We ran B3LYP-D4/C-PCM with 12 explicit outer waters on the [TeO(C$_{3}$H$_{3}$O$_{4}$)$_{2}$(OH)$_{3}$]⁻ anion in water (octahedral, singlet, ligand bound by 2 carboxyl O, protonated at carboxyl O ×2; ligand, in any protonation state: malonate) and found that its mean Te–O_carboxyl distance is 2.115 Å, its Te–oxo bond length (avg.) is 1.856 Å, its ⟨r(Te–O$_{OH}$)⟩ is 1.955 Å, its number of hydrogen bonds accepted from the solute by outer-shell water molecules is 2 and its number of H-bonds accepted from outer-shell waters is 8.